DFT results

Q: What does ωB97M-V//ωB97X-D3(BJ) give for the gas-phase dissociative ionization e⁻ + Ga(iPr)3 → Ga(iPr)2 + iPr⁺ + 2 e⁻ (remark: not checked against measurements)?
A: The 0 K thermochemical threshold energy is 10.00 eV.

Q: What does CCSD(T)//ωB97X-D3(BJ) give for dissociative ionisation of gas-phase N$_2$H$_2$ by electron impact, giving NH⁺, neutral NH and 2 outgoing electrons (parent molecule: diazene) (remark: a ground state's spin is unsure; spin-contaminated)?
A: The 0 K thermochemical threshold energy is 18.66 eV.